1. Be1 Pb2 S1 Se2 (P-3m1): MS1 density of states within about 0.2 eV of the Fermi level 0.053 states/eV per atom
2. rock-salt InSe (Fm-3m): HSE06 density of states within about 0.2 eV of the Fermi level 0.454 states/eV per atom, mean Fermi velocity 9.002 10⁵ m/s